Simulation summary

- In₄ZnP₄S (space group R3m), (112̄0) surface plane, 6.2 Å film: SCAN+rVV10 theoretical E_g 0.9 eV
- TiZr₂GeO₈ (space group Imm2), Oᵢ (q = 0) defect, 36-atom cell: r2SCAN greatest distance moved by any host atom 0.545 Å
- selenium (space group Cmcm), (110) surface plane, 8.7 Å film: HSEsol electron work function 5.1 eV; vs measured: Se (phase not stated): work function = 5.9 eV (clean surface in vacuum)
- Ga₄InBAs₆ (space group P4̄m2), Al_In defect, 1 in 4: PBEsol energy of substitution -0.7 eV
- InAlN2 (space group Pmm2), Cd substituting for In (site 1 of 2), 1 in 12: r2SCAN energy of substitution 2.2 eV
- orthorhombic vanadium pentoxide (space group Pmmn), (100) surface plane, 8.8 Å film: r2SCAN specific surface energy 0.8 J/m^2
- IrMgSrO₆ (space group P312), Srᵢ (q = 0) defect, 27-atom cell, from the pure elements: r2SCAN defect formation energy -5.7 eV
- Ga₂Sc₅Si (space group Fmmm): r2SCAN unit cell dimension a 10.16 Å, cell length b 10.16 Å, c-axis length 12.55 Å
- ZnNi₂Co (space group I4/mmm): SOGGA N(E) within ~0.2 eV of E_F 1.223 states/eV per atom, average Fermi velocity 2.093 10⁵ m/s, spin polarization P close to the Fermi level -70.87 %, highest spin moment of any atom 1.565 μB
- AlGa₅Sc₂ (space group Pbam), Alᵢ (q = 0) defect, 32-atom cell, from the pure elements: N12 (remark: doubtful: it includes the strain energy of another functional's geometry) defect formation energy 1.9 eV
- Fe₂CuAgO₄ (space group P6̄m2), Cu_Fe (q = 0) defect, 32-atom cell, from the pure elements: r2SCAN (remark: doubtful) defect formation energy 2.4 eV
- Mg₅Si₃ (space group Fmmm), Al_Si defect (5-fold site), 1 in 12: HSE06 N(E) within ~0.4 eV of E_F 0.267 states/eV per atom